Computed values

r2SCAN+rVV10 run on α-cristobalite SiO2(101) with 4.9 single silanols per nm², C atom (in a molecule with no bond to the surface; bonded to H and 2 N; C-N 1.32 to 1.36 Å) of intact adsorbed 1,2,4-triazole, coverage 0.61 per nm² finished: bond distance R(C–H) = 1.08 Å, Δz above the uppermost heavy atom of the adsorbate-free surface = 1.5 Å